{"compound": "AuMn₃N", "space_group": "P-4m2", "method": "MACE-MPA-0 (machine-learned potential)", "remark": "doubtful", "volume per atom [Å³/atom]": 12.5}
{"compound": "RuNiSrGe₂", "space_group": "I-4m2", "method": "MACE-MPA-0 (machine-learned potential)", "remark": "without LO-TO splitting", "highest-frequency Γ mode without LO–TO splitting [1/cm]": 234}
{"compound": "ZrScSiGeAs₂", "space_group": "Pmm2", "method": "HSE12s", "computed energy gap [eV]": 0.00}
{"compound": "AuGaS2", "space_group": "P42/m", "method": "r2SCAN", "volume per atom [Å³/atom]": 28.5}
{"compound": "La2In3Sn", "space_group": "Cm", "method": "PBEsol", "formation energy from the elements [eV per atom]": -0.60}
{"compound": "B20 CoSi", "space_group": "P2₁3", "system": "-2.4% uniaxial strain along [110]", "method": "GFN1-xTB (tight binding)", "volume per atom [Å³/atom]": 11.4}
{"compound": "Ti3MoAl4", "space_group": "C2", "method": "r2SCAN", "computed energy gap [eV]": 0.00}
{"compound": "HfCu₂S₃", "space_group": "C2/m", "method": "vdW-DF3-opt2", "computed energy gap [eV]": 0.75}
{"compound": "B19 TiPd", "space_group": "Pmma", "system": "+2.4% biaxial strain in the (100) plane", "method": "HSE06", "DOS within ~0.2 eV of E_F [states/eV per atom]": 0.745, "⟨v_F⟩ [10⁵ m/s]": 3.645, "energy relative to the unstrained structure [meV/atom]": 12.65, "mean biaxial stress (tension positive) [GPa]": 5.197}
{"compound": "HgSnF6", "space_group": "R-3", "method": "HSE06", "computed smallest valence-to-conduction band gap at the same k-point [eV]": 4.488}
{"compound": "BiBaAs", "space_group": "P2₁/m", "system": "on the lattice of BaSbAs", "method": "r2SCAN+SOC", "remark": "doubtful", "DOS within ~0.2 eV of E_F [states/eV per atom]": 0.318}
{"compound": "LaCO", "space_group": "C2/m", "method": "HSE06", "computed energy gap [eV]": 4.44}
{"compound": "Li₂Na₂Cs₄TeSe₃", "space_group": "Fmm2", "system": "at 3 GPa", "method": "HSE06", "a [Å]": 9.522, "lattice constant b [Å]": 9.569, "c [Å]": 15.60, "D_calc [g/cc]": 4.466, "average nearest-neighbor distance ⟨d_NN⟩ [Å]": 3.029, "distance from selenium to the closest atom in its first coordination shell [Å]": 2.738}
{"compound": "ZrTa2C", "space_group": "Cmmm", "system": "+2% biaxial strain in the (001) plane", "method": "HISS", "volume per atom [Å³/atom]": 16.7}
{"compound": "ZnHfN2", "space_group": "P3m1", "system": "at 10 GPa", "method": "GW (G0W0 from r2SCAN)", "computed energy gap [eV]": 3.33}
{"compound": "MnAu2Ga", "space_group": "Fm-3m", "system": "+2.4% uniaxial strain along [110]", "method": "WC", "net magnetization [μB per atom]": 0.99}
{"compound": "δ′-NbN", "space_group": "P63/mmc", "system": "at 2.5 GPa", "method": "r2SCAN", "elastic Debye temperature θ_D [K]": 767.5, "measured": "NbN (phase not stated) at ambient pressure: Debye temperature 309 K"}
{"compound": "Pb7Ge9", "space_group": "P3m1", "system": "on the lattice of Sn7Ge9", "method": "r2SCAN", "remark": "without LO-TO splitting", "highest-frequency Γ mode without LO–TO splitting [1/cm]": 270}
{"compound": "RuTi₂Nb", "space_group": "P4/mmm", "method": "TM", "volume per atom [Å³/atom]": 15.8}
{"compound": "Nb₂B", "space_group": "R-3m", "method": "r2SCAN", "DOS within ~0.2 eV of E_F [states/eV per atom]": 0.973}
{"compound": "Ga₂SbBi", "space_group": "I-42d", "method": "PBEsol", "volume per atom [Å³/atom]": 30.1}
{"compound": "Al₅Co₂Ru₃", "space_group": "P4/mmm", "method": "mBEEF", "remark": "doubtful: the k-mesh, or the interpolation on it, may be too coarse", "DOS within ~0.2 eV of E_F [states/eV per atom]": 0.537}
{"compound": "PbMg₂SiSb₄", "space_group": "I-4", "system": "-1.6% biaxial strain in the (001) plane", "method": "PBEsol", "volume per atom [Å³/atom]": 32.4}
{"compound": "ZnMgCdTe₃", "space_group": "Cc", "method": "PET-OMat-S (machine-learned potential)", "polycrystalline transverse sound velocity [km/s]": 1.788, "elastic Debye temperature θ_D [K]": 185.0}